Computed values

HfTi2Ir5 (Amm2), (111) surface, sites: 2; the study of adsorption in the RPA (on RPBE's orbitals and structures); energy of CO on one atom less that at its best other site, in the RPA 0.74 eV
trigonal tantalum bismuth nitride Ta<sub>9</sub>Bi<sub>2</sub>N<sub>4</sub> (P-3, #147); r2SCAN; net magnetic moment 0.0 μB/atom
antifluorite Sr<sub>2</sub>Si; HSE06; computed least direct gap 0.77 eV; computed band gap with spin-orbit coupling 0.74 eV; density 3.04 g/cm³; energy above competing phases 7 meV/atom
monoclinic Ca1 O6 Sb1 Y1 Zn1 (Pc, #7); r²SCAN+rVV10; formation energy -2.6 eV/atom
orthorhombic technetium bromide TcBr<sub>3</sub> (Pmmn, #59); r²SCAN+rVV10; density 5.14 g/cm³; energy above competing phases 31 meV/atom; cohesive energy 3.27 eV/atom
monoclinic Hf4 Li1 Na1 S12 Sc2 (Cm, #8); r2SCAN; formation energy -1.9 eV/atom
cubic intermetallic Hf<sub>3</sub>Cu<sub>4</sub>Sn<sub>4</sub> (221) (P-43m, #215); r2SCAN; surface energy 1.5 J/m2
rhombohedral actinium silver oxide AcAgO<sub>2</sub> (R-3m, #166); HSE06; complexity factor of the electrons in HSE06 1; electron mass in HSE06, in the lightest direction 0.55 mₑ; electron mass in HSE06, in the heaviest direction 0.69 mₑ; assured complexity factor of the electrons in HSE06 1; assured density-of-states mass of the electrons in HSE06 0.62 mₑ; least vertical distance from the electrons' band to the next, near its edge, in HSE06, up to 5 eV 3.55 eV